First-principles data

## Sc₂PAs [R-3m, rhombohedral]
r²SCAN-L results
enthalpy of formation: -1.57 eV atom⁻¹

## NaLi2Ac3Sb3H3 [R3]
DFT (PBEsol) results
enthalpy of formation: -0.85 eV atom⁻¹

## WMo₃N₄ [P-3m1, trigonal]
optB88-vdW results
enthalpy of formation: -0.73 eV atom⁻¹

## ScAg₅Si [P4/mmm, tetragonal]
DFT (PBEsol) results
enthalpy of formation: 0.00 eV atom⁻¹

## Cd₂HgZnS₄ [Cm, monoclinic]
DFT (r2SCAN) results
enthalpy of formation: -0.70 eV atom⁻¹

## LaAg₂Si₂ [I4/mmm, tetragonal]
DFT-LDA results
enthalpy of formation: -0.54 eV atom⁻¹

## BaAgPSe₃ [P2₁/m, monoclinic]
SevenNet-l3i5 (machine-learned potential) results
enthalpy of formation: -0.66 eV atom⁻¹

## CdSiN₂ [I-42d, tetragonal]
DFT (r2SCAN) results
enthalpy of formation: -0.75 eV atom⁻¹

## InAsO₄ [I4₁/amd, tetragonal]
DFT (r2SCAN) results
enthalpy of formation: -1.59 eV atom⁻¹
observed: InAsO4 (phase not stated): formation enthalpy = -233.8 kcal/mol (298 K)

## NbPd2Zn3 [P4mm]
DFT (PBEsol) results
enthalpy of formation: -0.33 eV atom⁻¹

## YIrAl₄Si₂ [P4/mmm, tetragonal]
DFT (r2SCAN) results
enthalpy of formation: -0.61 eV atom⁻¹

## Mo₄RhPt₃ [Amm2, orthorhombic]
r²SCAN+SOC results
enthalpy of formation: -0.32 eV atom⁻¹

## LiC₂S₂ [C2/m, monoclinic]
DFT (r2SCAN) results
enthalpy of formation: -0.17 eV atom⁻¹

## Mo₂VN₃ [Amm2, orthorhombic]
DFT (PBEsol) results
enthalpy of formation: -0.80 eV atom⁻¹

## TaIrRuAl [R3m, rhombohedral]
hybrid DFT (HSE06) results
enthalpy of formation: -0.83 eV atom⁻¹

## Sc3Rh2Ag [P4/mmm]
hybrid DFT (HSE06) results
remark: doubtful: it includes the strain energy of another functional's geometry
enthalpy of formation: -0.94 eV atom⁻¹